Task: estimate the PBEsol result for substitutional Ga on the Zn site (Ga_{Zn}) (4-fold site) in Ba₂Zn₃In₂ (C2/m) (site fraction 1/12).
Answer: substitution energy -0.45 eV

Q: What does r2SCAN give for substitutional Al on the Ga site (Al_{Ga}) in Ba₂Pt₅Ga₄ (Fmmm) (site fraction 1/12)?
A: The substitution energy is -0.33 eV.

Q: What does vdW-DF-C09 give for P substituting for C (site 1 of 3) in SnSi5C3Ge3 (Pmm2) (1 in 12) (remark: doubtful: it includes the strain energy of another functional's geometry)?
A: The substitution energy is -0.89 eV.

Q: What does PET-OMat-S (machine-learned potential) give for substitutional As on the N site (As_{N}) (site 1 of 2) in CoSb2-type IrN₂ (site fraction 1/32) (remark: doubtful: the cell isn't fully relaxed)?
A: The substitution energy is 2.22 eV.